First-principles data

Within DFT-PBEsol, tetragonal ordered Mg0.25Cd0.25Zn0.5 (I-4m2) is found to have a second-order elastic constant C13 of 47.66 GPa, a second-order elastic constant C33 of 82.83 GPa, a second-order elastic constant C44 of 7.97 GPa, a direction-averaged ωp of 9.315 eV, an intraband plasma frequency ωp (E ∥ ab) of 9.363 eV and a c-axis Drude plasma frequency of 9.216 eV.
Experiment gives Cu2SiS3 (Cmc21) a thermal conductivity of 2.3 W/(m K) (high-temperature form, 300 K). Cu2SiS3 (Cmc21) was studied in PET-OMAD-S (machine-learned potential), where its lattice thermal conductivity at 300 K, averaged over x, y and z equals 4.376 W/(m·K) and its Tr(κL)/3 at 300 K with zero isotopic mass variance equals 4.403 W/(m·K).
Within DFT-PBEsol, tetragonal Y3Rh2Ag (P4/mmm) (biaxially strained by -0.75% in the (001) plane) is found to have a strain energy of 0.986 meV per atom and an average in-plane stress (σxx + σyy)/2 (tensile > 0) of -1.113 GPa.
rhombohedral Pb2SnBr6 (R-3m) was studied in rev-vdW-DF2, where its V/N equals 34.7 Å^3/atom.
Within DFT-r2SCAN, defect chalcopyrite magnesium gallium selenide is found to have a formation enthalpy of -0.94 eV/atom.
CsRbTeF6 (P3) (+1% biaxial strain in the (0001) plane) was studied in DFT-PBEsol (remark: without LO-TO splitting), where its highest phonon wavenumber at q = 0 (without LO–TO splitting) equals 504 cm⁻¹.
Within DFT-HSE06, Sr3InO (Pm-3m) (-1% biaxial strain in the (001) plane) is found to have a DOS within ~0.2 eV of EF of 0.669 states/eV per atom, a strain energy of 0.712 meV per atom and an average in-plane stress (σxx + σyy)/2 (tensile > 0) of -0.374 GPa.
Within vdW-DF3-opt1, germanium-IV is found to have a DOS within ~0.4 eV of EF of 0.227 states/eV per atom.
rhombohedral zinc silicon arsenide (R3m) (biaxially strained by -2% in the (11-20) plane) was studied in HSE12, where its strain energy equals 7.546 meV per atom and its average in-plane stress (σxx + σyy)/2 (tensile > 0) equals -2.835 GPa.
When V3Sb (Pm-3n) is measured, the band gap is 0 eV (A15, a metal, no gap). A15 V3Sb was studied in DFT-HSE06, where its calculated band gap equals 0.00 eV.
Within SevenNet-0 (machine-learned potential), TaSbO5 (P4/n) is found to have a G_VRH of 43.29 GPa, a polycrystalline Young's modulus (Hill) of 103.8 GPa, a second-order elastic constant C11 of 109.0 GPa, a second-order elastic constant C12 of 7.94 GPa, a second-order elastic constant C13 of 39.27 GPa and a second-order elastic constant C33 of 145.9 GPa.
Within DFT (LDA), tetragonal Al2GeS (I-42d) (biaxially strained by -1.5% in the (110) plane, cell otherwise fixed) is found to have a calculated band gap of 0.98 eV.
Within PET-OMat-S (machine-learned potential), trigonal Li2ZrP2 (P-3m1) is found to have a second-order elastic constant C44 of 47.08 GPa, a polycrystalline Poisson's ratio ν (Hill average) of 0.219, a polycrystalline P-wave velocity of 6.269 km s⁻¹, a shear sound speed (polycrystalline) of 3.760 km s⁻¹ and a Debye temperature ΘD from the average sound velocity of 480.8 K.
LaHfCu2 (P4/mmm) (on the lattice of LaHfRh2) was studied in DFT-r2SCAN, where its DOS within ~0.2 eV of EF equals 0.939 states/eV per atom, its Fermi-surface average of vF equals 3.941 10⁵ m/s, its direction-averaged ωp equals 5.261 eV, its intraband plasma frequency ωp (E ∥ ab) equals 5.431 eV, its c-axis Drude plasma frequency equals 4.903 eV and its ρ0λ averaged over transport directions equals 9.695 10⁻¹⁶ Ω m².
Within DFT-HSE06, cubic Sn3P4 (P-43m) (lattice fixed to that of Ge3P4) is found to have a calculated band gap of 0.58 eV.
Within SevenNet-0 (machine-learned potential), cubic ordered Ba0.25Sr0.75O (Pm-3m) (biaxially strained by -2% in the (001) plane) is found to have a strain energy of 7.532 meV per atom and an average in-plane stress (σxx + σyy)/2 (tensile > 0) of -3.347 GPa.
Within GFN1-xTB (tight binding), InGaPAs (P3m1) (-0.8% biaxial strain in the (10-10) plane) is found to have a V/N of 24.2 Å^3/atom.
Within DFT-r2SCAN, monoclinic ordered SrSe0.6S0.2Te0.2 (Cm) is found to have a V/N of 31.6 Å^3/atom.
MgZn2Al3 (Cmmm) was studied in DFT-PBEsol, where its V/N equals 16.4 Å^3/atom.
Within WC, LaO2 (Immm) is found to have a V/N of 16.3 Å^3/atom.
Sn5SSe2Te2 (R3m) (on the lattice of Pb5SSe2Te2) was studied in PET-OMat-S (machine-learned potential), where its lowest Γ-point phonon frequency excluding acoustic modes (imaginary reported as negative) equals 12.92 cm⁻¹.
When unstrained BP (F-43m) is measured, the band gap is 2.1 eV (indirect). Within DFT (LDA), wurtzite boron phosphide (P6_3mc) (-0.8% uniaxial deformation along [11-20]) is found to have a calculated band gap of 0.69 eV.
tetragonal magnesium selenate (I-4) was studied in DFT-r2SCAN (remark: without LO-TO splitting), where its highest phonon wavenumber at q = 0 (without LO–TO splitting) equals 912 cm⁻¹.
cubic IrRhHgGa (F-43m) was studied in vdW-DF2, where its formation enthalpy equals 0.10 eV/atom.
Within SevenNet-0+D3(BJ) (machine-learned potential), monoclinic LuScTi2O7 (C2) is found to have a G_VRH of 41.31 GPa, a polycrystalline Young's modulus (Hill) of 111.9 GPa, a Γ-point frequency of the computational cell's topmost phonon branch of 817.4 cm⁻¹, an enthalpy of mixing ΔH_mix from the C2/m end members Lu2Ti2O7 and Sc2Ti2O7 of 0.349 meV per atom, a polycrystalline Poisson's ratio ν (Hill average) of 0.354 and a polycrystalline P-wave velocity of 6.214 km s⁻¹.
tetragonal W3Fe5 (P4/mmm) (at 4.5 GPa) was studied in DFT-HSE06, where its DOS within ~0.2 eV of EF equals 0.287 states/eV per atom, its spin polarisation in the vicinity of the Fermi level equals 18.86 % and its maximum atom-resolved spin moment equals 2.869 μB.
Within PET-OMAD-S (machine-learned potential), tetragonal In3BN2P2 (P-4m2) (biaxially strained by +1.5% in the (001) plane) is found to have a V/N of 16.8 Å^3/atom.
Hf2TiCN2 (I4/mmm) was studied in DFT-r2SCAN, where its V/N equals 11.2 Å^3/atom.
CaZr2Ni2 (I4/mmm) was studied in HISS, where its lowest Γ-point phonon frequency excluding acoustic modes (imaginary reported as negative) equals 122.9 cm⁻¹.
orthorhombic W2Nb (Cmmm) was studied in DFT-HSE06, where its DOS within ~0.2 eV of EF equals 0.367 states/eV per atom.
Within PET-OMat-S (machine-learned potential), hexagonal ZrCuSn (P-6m2) is found to have a lowest Γ-point phonon frequency excluding acoustic modes (imaginary reported as negative) of 83.25 cm⁻¹.
Li3Cl2At (Imm2) (-1.2% biaxial strain in the (001) plane) was studied in r²SCAN+D3(BJ), where its calculated band gap equals 3.78 eV.